DFT results

When ErCoSb2 in Cmcm, no. 63 is calculated with GGA-PBE, the lattice constant a is 4.439 Å, the lattice constant b is 17.36 Å and the lattice constant c is 9.036 Å.
We ran SevenNet-l3i5 (machine-learned potential) on IrPdGe in P-62m, no. 189 and found that its elastic constant C44 is 36.44 GPa.